First-principles data

* InGaZnO4 (R3m) with Ta on 25% of the In sites (3.1×10²¹ cm⁻³), crystal with Ga and Zn in separate layers, periodic array of neutral dopants, at the undoped r2SCAN lattice, no spin-orbit coupling: HSE06 on r2SCAN geometries (remark: not checked against measurements) Ta contribution to the conduction band minimum 12 %, minority-minus-majority spin splitting of the conduction band minimum (CBM) 0.170 eV
* 2H-MoTe2 (P63/mmc) with Ta on 12.5% of the Mo sites (1.6×10²¹ cm⁻³), bulk layered crystal, periodic array of neutral dopants, at the undoped r2SCAN+rVV10 lattice, no spin-orbit coupling: HSE06 on r2SCAN+rVV10 geometries (remark: not checked against measurements) Ta contribution to the conduction band minimum 2.9 %, minority-minus-majority spin splitting of the conduction band minimum (CBM) 0.022 eV
* rhombohedral InGaZnO4 (R3m) with Ta substituting for 25% of the Ga (3.1×10²¹ dopants per cm³), crystal with Ga and Zn in separate layers, periodic array of neutral dopants, at the undoped r2SCAN lattice, no spin-orbit coupling: HSE06 on r2SCAN geometries (remark: not checked against measurements; dopant states pin the Fermi level, so the carrier count is an estimate) Ta contribution to the conduction band minimum 2.3 %, minority-minus-majority spin splitting of the conduction band minimum (CBM) -0.019 eV